orthorhombic Zr3GeAs2 (Immm) | r2SCAN | elastic constant (C44) 45.0 GPa | elastic constant (C55) 127 GPa | elastic constant (C66) 45.0 GPa
orthorhombic GaIrY (Pnma) | r2SCAN | elastic constant (C44) 63.4 GPa | elastic constant (C55) 32.9 GPa | elastic constant (C66) 16.6 GPa